1. CdAg3 (space group P6_3/mmc), (0001) facet, 7.1 Å film: PBEsol surface energy σ 0.91 J/m2
2. BiSrSbO6 (space group P312): PBEsol bulk modulus B0 88 GPa
3. 1T-SnSe2, sheet, 3 layers: LDA effective mass of electrons 0.43 m_0
4. PtScMgSi (space group P6_3mc), (10-10) facet, 7.5 Å film: PBEsol workfunction 3.34 eV